Simulation summary

r²SCAN+U gives CrMoO₄ (chromium molybdenum oxide) (I4₁md) a shear modulus G of 113 GPa and a Young's modulus of 291 GPa.

HSE06 predicts that BaTe₃O₉ (P2₁/m) has a total magnetic moment per atom of 0.00 μB/atom.